trigonal Ba3As2S8 (No. 164) by r²SCAN+rVV10 -> formation energy per atom -1.32 eV per atom
orthorhombic CdHgPbO4 (No. 26) by r2SCAN -> formation energy per atom -0.88 eV per atom
tetragonal ZnLa2As4 (No. 115) by r2SCAN -> formation energy per atom -1.08 eV per atom
Rb2Mn2O3(SeO3)2 (R3m) by PBE+U -> formation energy per atom -1.56 eV per atom
tetragonal CuRbBr3 (No. 140) by r²SCAN+rVV10 -> formation energy per atom -1.07 eV per atom
rhombohedral barium hexafluoroplumbate(IV) (No. 166) by PBE -> formation energy per atom -2.69 eV per atom
Co3Mn4S6Br2 (P-4m2) by r²SCAN+rVV10 -> formation energy per atom -0.85 eV per atom
rhombohedral LaGdN6H12 (No. 148) by r²SCAN+rVV10 -> formation energy per atom -0.65 eV per atom
orthorhombic indium monobromide (No. 63) by r²SCAN+rVV10 -> formation energy per atom -0.74 eV per atom [lab value: formation enthalpy -175.3 kJ/mol (298 K)]
HgCrF6 (R-3) by r²SCAN+rVV10 -> formation energy per atom -2.35 eV per atom
cubic ScLuF6 (No. 225) by r2SCAN -> formation energy per atom -4.29 eV per atom
monoclinic TiInCl3 (No. 12) by r²SCAN+U+rVV10 -> formation energy per atom -1.47 eV per atom
orthorhombic Ca3Na2Cl8 (No. 47) by r²SCAN+rVV10 -> formation energy per atom -2.52 eV per atom
orthorhombic tantalum oxide trifluoride (No. 63) by r²SCAN+rVV10 -> formation energy per atom -3.44 eV per atom
rhombohedral Re2Hg3O8S2 (No. 166) by HSE06 -> formation energy per atom -1.12 eV per atom
SmZn3 (Pnma) by PBE -> formation energy per atom -0.36 eV per atom